amorphous InGaZnO4 (cooled at 270 K/ps), In atom (with a share of the trapped electrons; neighbours O at 2.05, 2.13 and 2.18 Å; nearest metal In at 2.80 Å; 4.16 Å from the defect) at an O vacancy holding one H (charge -1; as H on metal; the missing O was bonded to 2 In and 2 Ga; nearest metals Ga at 1.8 Å, Ga at 2.3 Å, In at 2.5 Å, Zn at 3.4 Å and In at 3.5 Å) / r²SCAN ΔSCF (remark: not checked against measurements; a learned potential made the glass; the structure isn't a minimum in HSE06; it may ionize in a larger cell; metals trap two of the electrons, and in HSE06 such forms are almost never as stable as charge +1; includes a lasting rearrangement of the glass; without the cell's charged background, about 0.2 eV higher per unit of positive charge) / In 3d BE shift vs. mean In BE of the defect-free film: -0.43 eV